Task: estimate the MACE-MPA-0 (machine-learned potential) result for orthorhombic Ti₃V₂Co₃ (Immm, orthorhombic).
Answer: E_f -0.29 eV/atom